Calculated properties

a 6-layer stack of WS2 in AbA BcB CaC BcB CaC AbA stacking, sites lettered from the bottom, anions in capitals
functional: rev-vdW-DF2
remark: not checked against measurements
ΔV (electrostatic potential averaged over atomic sites, layer 2 − layer 1, counted from the bottom): -52.3 mV
ΔV (electrostatic potential averaged over atomic sites, layer 3 − layer 2, counted from the bottom): -60.1 mV
ΔV (electrostatic potential averaged over atomic sites, layer 4 − layer 3, counted from the bottom): 59.9 mV
ΔV (electrostatic potential averaged over atomic sites, layer 5 − layer 4, counted from the bottom): -60.8 mV
ΔV (electrostatic potential averaged over atomic sites, layer 6 − layer 5, counted from the bottom): -68.8 mV

a 5-layer stack of MoSe2 in AbA BcB AbA BcB CaC stacking, sites lettered from the bottom, anions in capitals
functional: rev-vdW-DF2
remark: not checked against measurements
ΔV (electrostatic potential averaged over atomic sites, layer 2 − layer 1, counted from the bottom): -40.6 mV
ΔV (electrostatic potential averaged over atomic sites, layer 3 − layer 2, counted from the bottom): 49.9 mV
ΔV (electrostatic potential averaged over atomic sites, layer 4 − layer 3, counted from the bottom): -52.7 mV
ΔV (electrostatic potential averaged over atomic sites, layer 5 − layer 4, counted from the bottom): -63.3 mV